First-principles data

Task: estimate the GGA-PBEsol result for CaRuNi₃O₈ (R-3m, #166) (fixed BaRuNi₃O₈ cell).
Answer: near-Fermi-level density of states (DOS, window half-width ≈ 0.4 eV) 0.694 states/eV per atom, spin polarisation near the Fermi level -0.54 % and maximum local spin moment 0.945 μ_B

Task: estimate the GGA-PBEsol result for Co3PdPtNi3 (Fmmm).
Answer: near-Fermi-level density of states (DOS, window half-width ≈ 0.4 eV) 1.260 states/eV per atom, spin polarisation near the Fermi level -65.78 % and maximum local spin moment 1.812 μ_B

Task: estimate the rev-vdW-DF2 result for Cu₄Ga₄Se₇Te (P3m1, #156).
Answer: near-Fermi-level density of states (DOS, window half-width ≈ 0.4 eV) 0.542 states/eV per atom

Task: estimate the r2SCAN meta-GGA result for Ta₂Nb₂MoP₅ (P-6m2, #187) (-2.25% axial strain in the [11-20] direction).
Answer: near-Fermi-level density of states (DOS, window half-width ≈ 0.4 eV) 0.284 states/eV per atom, E_strained − E_unstrained 6.428 meV atom⁻¹ and σ (uniaxial, tension positive) -5.859 GPa

Q: What does MS1 give for Hf₃Zr₂MnGaSb₂ (Amm2, #38) (ferromagnetic)?
A: The near-Fermi-level density of states (DOS, window half-width ≈ 0.4 eV) is 0.566 states/eV per atom, the spin polarisation near the Fermi level is 8.02 % and the maximum local spin moment is 4.026 μ_B.

Task: estimate the vdW-DF-C09 result for TaZrTi2O8 (P422).
Answer: near-Fermi-level density of states (DOS, window half-width ≈ 0.4 eV) 0.412 states/eV per atom, spin polarisation near the Fermi level 57.84 % and maximum local spin moment 0.378 μ_B

Q: What does rSCAN give for Ti₅Pb₃ (P6₃/mcm, #193) (under uniaxial strain of +2.4% in the [0001] direction, other dimensions fixed)?
A: The near-Fermi-level density of states (DOS, window half-width ≈ 0.4 eV) is 0.997 states/eV per atom.

Task: estimate the DFT-LDA result for Ni₃AgIn₄ (Im-3m, #229) (remark: doubtful).
Answer: near-Fermi-level density of states (DOS, window half-width ≈ 0.4 eV) 0.443 states/eV per atom

Task: estimate the HSE06+D3(BJ) result for TaMoSSe₃ (P-3m1, #164) (at a pressure of 8 GPa).
Answer: near-Fermi-level density of states (DOS, window half-width ≈ 0.4 eV) 0.287 states/eV per atom, arithmetic mean of the Voigt and Reuss shear moduli 61.38 GPa, isotropic Young's modulus in the Voigt–Reuss–Hill (VRH) scheme 155.4 GPa, elastic modulus C11 242.1 GPa, elastic modulus C12 78.66 GPa and elastic modulus C13 42.66 GPa

Task: estimate the HSE06 hybrid DFT result for W2IrRh3Al2 (Amm2).
Answer: near-Fermi-level density of states (DOS, window half-width ≈ 0.4 eV) 0.222 states/eV per atom

Q: What does r2SCAN meta-GGA give for Ba2CoB2O6 (R-3m) (+2.4% biaxial strain in the (0001) plane) (remark: doubtful: the average over energy may be far from the value at the Fermi level itself, and can even change the other way)?
A: The near-Fermi-level density of states (DOS, window half-width ≈ 0.4 eV) is 0.250 states/eV per atom.

Q: What does rVV10 give for TaNbS₄ (P-3m1, #164) (+1% isotropic strain within the (0001) plane)?
A: The near-Fermi-level density of states (DOS, window half-width ≈ 0.4 eV) is 0.709 states/eV per atom, the E_strained − E_unstrained is 3.089 meV atom⁻¹ and the mean in-plane stress (negative in compression) is 2.287 GPa.

Task: estimate the r2SCAN meta-GGA result for CuV₃O₈ (C2/m, #12) (+1% biaxial strain parallel to (010), zero out-of-plane strain) (remark: doubtful).
Answer: near-Fermi-level density of states (DOS, window half-width ≈ 0.4 eV) 0.234 states/eV per atom and E_strained − E_unstrained 15.84 meV atom⁻¹

Q: What does r2SCAN meta-GGA give for MnFe₅Pt₆ (Cmmm, #65) (remark: not the ground state)?
A: The near-Fermi-level density of states (DOS, window half-width ≈ 0.4 eV) is 0.602 states/eV per atom, the spin polarisation near the Fermi level is -51.63 % and the maximum local spin moment is 4.035 μ_B.

Q: What does r²SCAN+rVV10 give for ScCoSiC (Pmc2₁, #26)?
A: The near-Fermi-level density of states (DOS, window half-width ≈ 0.4 eV) is 0.532 states/eV per atom.

Q: What does WC give for Ti₈Ru₃Ag (P4/mmm, #123)?
A: The near-Fermi-level density of states (DOS, window half-width ≈ 0.4 eV) is 0.909 states/eV per atom.